Within DFT (r2SCAN), Hf4CoRu3 (Pmmm) is found to have a plasma energy ħω_p of 4.25 eV, a Fermi-surface rms average of v_F of 5.67 ×10⁵ m/s, a product of resistivity and mean free path of 16.5 ×10⁻¹⁶ Ω m², a minimum plasma energy ħω_p of 3.98 eV, a largest principal value of ω_p of 4.43 eV and a resistivity scaling figure of merit ρλ for the best axis of 14.8 ×10⁻¹⁶ Ω m².
Within r2SCAN+U, ZnFeF5 (P-1) is found to have a ratio of bulk modulus to shear modulus of 2.19, a longitudinal acoustic velocity of 4.89 km s⁻¹, a S-wave velocity V_S of 2.60 km s⁻¹, a v_m of 2.91 km s⁻¹, a Debye temperature (Θ_D) of 373 K and a lower limit of lattice thermal conductivity of 1.0 W m-1 K-1.